Calculated properties

Hf18C12Te5 [P-31m, no. 162] by r2SCAN => volumetric mass density 11.76 g cm⁻³, formation energy with respect to competing phases 91 meV/atom, cohesive energy Ec 7.12 eV per atom, DOS at the Fermi level 0.31 per eV per atom
Pt5Si4 [P2_1/m, no. 11], (10-1) slab by LDA => surface energy per unit area 1.79 J/m²
InSiSe3 [R-3, no. 148] by r2SCAN+rVV10 => enthalpy of formation -0.61 eV per atom
ordered K0.5Na0.5GaTi2O6 [P2_1/m, no. 11] by HSE06 with spin-orbit coupling => HSE06 band gap reduction due to spin-orbit coupling 0.00 eV
SnCdCu2Se3S [Cm, no. 8] by r2SCAN => net magnetization 0.00 μB/atom
WV [Pm-3m, no. 221] by PBEsol => volumetric mass density 13.77 g cm⁻³, formation energy with respect to competing phases 0 meV/atom, DOS at the Fermi level 0.78 per eV per atom
PtZrGe [F-43m, no. 216], (111) slab by r2SCAN => surface energy per unit area 1.80 J/m²
BePd2Li2 [I4/mmm, no. 139] by r2SCAN => net magnetization 0.00 μB/atom
Ca6Te2O13 [P1] by derived from HSE06, and from the study of self-trapping (r2SCAN, with the carrier's self-interaction removed) => theoretical band gap minus the self-trapped hole level depth 1.97 eV
AgPSe [Pnma, no. 62], (100) slab by r2SCAN => workfunction 4.56 eV
SrNa2TeI2 [Ibam, no. 72] by r2SCAN+rVV10 => net magnetization 0.00 μB/atom
Al2Ti2N [P-3m1, no. 164], (01-13) slab by r2SCAN => surface energy per unit area 1.35 J/m²